crystal, space group, case, functional, remark, result
monoclinic HfO2, -, "P substituting for O, oxygen site having 3 hafnium neighbours, mean distance 2.08 Å, excess of spin-up over spin-down worth 0 μB at charge +1 and 1 μB at charge 0", r2SCAN, it has rearranged away from the named sites; a lower electronic state was found; one charge is never the lowest (negative U); the host also self-traps holes; such energies were too low in their lab check, vertical emission energy if radiative (hole capture at charge 0) 0.86 eV; vertical photoionization energy (hole release from charge +1) 4.55 eV
amorphous InGaZnO4 (a-InGaZnO4), -, "O atom (bonded to 1 Ga and 3 Zn; 3.43 Å from the defect) at interstitial H (charge -1; as H on metal; nearest metals Zn at 1.8 Å, In at 1.8 Å, In at 2.6 Å, In at 3.2 Å and Ga at 3.3 Å)", LAK on r2SCAN geometries, such values missed their lab check; a learned potential made the glass; usually not the lowest form at this charge; includes a lasting rearrangement of the glass, quadrupole coupling C_Q of ¹⁷O -3.16 MHz
"Si(110), with one H on each top Si atom", -, "band of the rock of CH3 bonded to Si (the highest in wavenumber of 3 such; 3 modes per cell) at the reacting site after the step Si-H* + SiMe3(NMe2) → Si-SiMe3* + HNMe2, 1.3 nm² cell", rev-vdW-DF2, not checked against measurements; the product may have lower forms, "infrared intensity (per cell, field normal to the surface) 75 km/mol"
a-InGaZnO (In:Ga:Zn = 3:1:1), -, "O atom (neighbours Zn at 1.93 Å (which has 4 O), Zn at 1.94 Å (4 O), Zn at 1.96 Å (4 O), In at 2.09 Å (5 O); 2.98 Å from the defect) at an O vacancy (charge +2; the missing O was bonded to 2 In and 2 Zn; nearest metals Zn at 2.2 Å, Zn at 2.7 Å, In at 2.9 Å, Ga at 3.1 Å and Ga at 3.1 Å)", LAK on r2SCAN geometries, such values missed their lab check; a learned potential made the glass, quadrupole coupling C_Q of ¹⁷O 2.49 MHz; field-gradient asymmetry η 0.30
Ti-doped stepped Mo(321) (one dopant atom on the Mo site 4.0 Å below the surface), -, -, rev-vdW-DF2, -, height of Ti above the clean surface's top atoms -4.01 Å; displacement of Ti from the lattice site 0.01 Å; distance from Ti to the nearest Mo 2.72 Å; Bader charge of Ti 1.04 e; largest displacement of a host atom 0.03 Å
one Li atom on free-standing graphene with a trivacancy, -, -, r2SCAN+rVV10, this method missed its lab check, "binding energy (at its deepest site, against the free atom, positive if bound) 3.22 eV; energy relative to the free atom (at the transition state for passing through) -2.92 eV; energy relative to bulk Li (at its deepest site) -1.60 eV; energy relative to bulk Li (at the transition state for passing through) -1.30 eV; energy relative to an adatom on the pristine sheet (at its deepest site) -1.84 eV; energy relative to an adatom on the pristine sheet (at the transition state for passing through) -1.54 eV"
loss of neutral SH on electron ionization of gas-phase Mg(SH) to leave Mg⁺ and 2 free electrons, -, -, r2SCAN-D4//ωB97X-D3(BJ), not checked against measurements, thermochemical threshold energy at 0 K 9.62 eV
clean (111)-oriented platinum surface, -, "one impact of a neutral 4 eV Xe atom, 45° off-normal incidence, aimed along a line 1.30 Å from one top-layer Pt atom and 0.93 Å from another, substrate temperature 0 K, at the instant of maximum force on the projectile", RPBE on r2SCAN geometries, "not checked against measurements; one trajectory, not a mean", potential energy (relative to the slab at rest and the projectile far away) 2.51 eV
Cu interstitial in a-Sc2O3, -, EF halfway between the valence and conduction band edges, r2SCAN+rVV10 on r2SCAN geometries, not checked against measurements; a learned potential made the glass, most stable charge state 1 e
gaseous MoO(NH2NH)Cl3, -, -, ωB97X-D3(BJ), -, dipole moment 7.60 D
"initially bare monoclinic ZrO2(-111), after replacing 0.8 O per nm² by 2 F each", -, "reaction O(surface) + F2(g) → 2 F(surface) + 1/2 O2(g), 1.33 nm² cell", rev-vdW-DF2//r2SCAN+rVV10, not checked against measurements, mean reaction energy (from zero up to this coverage) -5.36 eV
alpha-AlF3, R-3c, N on F's site, r2SCAN with HSE06 band edges, the host's gap may be too narrow, transition level above valence band (+1/0) 2.71 eV; transition level below conduction band (+1/0) 7.80 eV; transition level above valence band (0/-1) 7.03 eV; transition level below conduction band (0/-1) 3.49 eV
the reaction SiFN(CH3)2* → N(CH3)2* + SiF* on Co/Si-terminated CoSi(100), -, -, harmonic transition-state theory on RPBE//rev-vdW-DF2, -, "log10 of the forward rate constant in s⁻¹ (200 °C) 3.7; log10 of the forward rate constant in s⁻¹ (300 °C) 5.4; log10 of the forward rate constant in s⁻¹ (400 °C) 6.6; log10 of the backward rate constant in s⁻¹ (300 °C, per site at unit coverages) 7.2"
anti-aligned HfS2-on-GaS bilayer in the AbbA BaC registry, -, "site order bottom to top, uppercase = anion, coherently strained layers", optB86b-vdW, not checked against measurements, electrostatic potential step (vacuum above minus below) -9.8 mV; interlayer shear mode of rigid layers 12.7 cm-1; interlayer breathing mode of rigid layers 31.1 cm-1
iPrOH adsorbed on bare Ru(0001), -, "coverage 0.99 per nm², intact", r2SCAN+rVV10, -, shortest bond from adsorbate O to surface Ru 2.24 Å; largest change in C-O bond length on adsorption 0.029 Å; largest change in C-C bond length on adsorption -0.014 Å; largest change in C-H bond length on adsorption 0.010 Å
adsorbed cyclo[CH2CH2CH2CHCH] on the Si-terminated NbSi2(10-12) surface, -, -, detailed balance with unit sticking on rev-vdW-DF2, this method missed its lab check on binding energies, log10 of the desorption rate constant in s⁻¹ (200 °C) 6.7; log10 of the desorption rate constant in s⁻¹ (300 °C) 8.6; log10 of the desorption rate constant in s⁻¹ (400 °C) 9.9